First-principles data

Within r²SCAN, low-pressure Mg3BN3 is found to have a highest mode slope of 7.0 cm-1/GPa, a highest mode Gruneisen parameter of 0.41, a least Gruneisen parameter of modes from 50 cm-1 of -3.2 and a bulk modulus of 108 GPa.
Cu3Au-type Pt3Zn was studied in r²SCAN, where its highest mode slope equals 2.2 cm-1/GPa, its highest mode Gruneisen parameter equals 2.63, its least Gruneisen parameter of modes from 50 cm-1 equals 2.63 and its bulk modulus equals 236 GPa.
Within r2SCAN+rVV10, LiGa(NH2)4 (space group P21, no. 4) is found to have a highest mode slope of 9.8 cm-1/GPa, a highest mode Gruneisen parameter of 0.04 and a bulk modulus of 16 GPa.
Within r²SCAN, chalcopyrite CuAlSe2 (space group I-42d, no. 122) is found to have a highest mode slope of 6.0 cm-1/GPa, a highest mode Gruneisen parameter of 1.17, a least Gruneisen parameter of modes from 50 cm-1 of -1.0 and a bulk modulus of 72 GPa. Experimentally, CuAlSe2 (I-42d) has a bulk modulus of 84 GPa (chalcopyrite).